Calculated properties

We ran r2SCAN+rVV10 on wurtzite AlN with Ca on 4.17% of the cation sites and V on 2.08% of the cation sites (stress-free, one quasi-random Al45Ca2VN48 cell) and found that its mean in-plane Born effective charge of Al (plane normal to c) is 2.56 e, its Z*_33(Al), mean, with axis 3 along c is 2.71 e, its mean in-plane Born effective charge of Ca (plane normal to c) is 2.16 e, its Z*_33(Ca), mean, with axis 3 along c is 2.23 e, its mean in-plane Born effective charge of V (plane normal to c) is 3.02 e and its Z*_33(V), mean, with axis 3 along c is 3.65 e. We ran optB86b-vdW on a parallel bilayer of ZrS2 on GaSe midway between AbbA BcA and AbbA CaB stacking (sites lettered from the bottom, anions in capitals, strained to a common lattice) (remark: not checked against measurements) and found that its electrostatic potential step Δφ across the slab (vacuum above minus below) is -68.7 mV. We ran r2SCAN on C at the Σ3 (112)[1-10] symmetric tilt grain boundary in fcc Rh (one solute atom per 0.71 nm²) (remark: only its sign was checked against measurements) and found that its change in ideal work of separation per segregant atom, Rice-Wang thermodynamic model, segregant at its most favourable site on either fracture surface (negative if embrittling) is -0.70 eV and its solute-induced change in work of separation, with the solute at its most stable site on either fracture surface is -0.16 J/m². We ran RPBE//rev-vdW-DF2 on the reaction Ru(C6H6)(chd)* → Ru(chd)* + C6H6* on Ru(10-15) (chd: 1,3-cyclohexadiene) (remark: no saddle, as the path falls straight to the products; the top lies below the separated reactants or products) and found that its energy barrier of the proposed pathway from the adsorbed reactant is -0.06 eV and its apparent barrier along the proposed path, referenced to the gas-phase reactant is -1.08 eV. When a Zn atom (neighbours O at 1.94, 1.95, 1.98 and 2.02 Å; nearest metal Zn at 2.90 Å; 4.73 Å from the defect) at an O vacancy holding one H (charge 0; as H on metal; the missing O was bonded to 1 Ga and 3 Zn; nearest metals Ga at 1.6 Å, Zn at 2.0 Å, Zn at 2.1 Å, Zn at 2.8 Å and Ga at 3.2 Å) in amorphous Ga-Zn oxide (Ga:Zn = 1:5) is calculated with HSE06 on r2SCAN geometries (remark: a learned potential made the glass; this form is never the stable one in HSE06), the spin-up minus spin-down s-electron count in the atomic PAW sphere is 0.002 electrons, the l = 1 projected spin population in the atom's PAW augmentation sphere is 0.001 electrons and the d spin density integrated over the atom's PAW sphere is 0.001 electrons. When face-centered cubic iridium (J ⟂ [110] within the (001) surface plane, single crystal, Fuchs-Sondheimer-type diffuse surfaces with p = 0) is calculated with r2SCAN + a Boltzmann size-effect model, the thin-film resistivity at 295 K and 5 nm thickness is 8.36 uOhm cm, the thin-film resistivity at 295 K and 10 nm thickness is 6.59 uOhm cm and the thin-film resistivity at 295 K and 20 nm thickness is 5.60 uOhm cm. We ran rev-vdW-DF2 on SiOC(CH3)(CHC(CH3)(O)) on the (321) surface of molybdenum and found that its shortest C–Mo bond length between adsorbate and surface is 2.35 Å, its shortest O–Mo bond length between adsorbate and surface is 2.14 Å, its shortest Si–Mo bond length between adsorbate and surface is 2.48 Å, its longest intra-adsorbate C-C bond length is 1.51 Å, its largest C-O bond length inside the adsorbate is 1.45 Å and its O–Si bond length in the adsorbate is 1.90 Å. When the gas-phase reaction Ti(OiPr)4 → TiH(OiPr)3 + Me2CO is calculated with r2SCAN-D4//PBE0-D3(BJ) (remark: not checked against measurements; the saddle lies below the separated products), the one-step activation enthalpy at 298 K is 187.9 kJ/mol.